Computed values

VO (P63/mmc), temperature: 300, grain: 20 by Boltzmann equation in r2SCAN => mean width of the phonons, as a share of their frequency, at 300 K by the Boltzmann equation in r2SCAN 0.76 %, share of the lattice thermal conductivity that is tunnelling between modes at 300 K by the Boltzmann equation in r2SCAN 0.22 %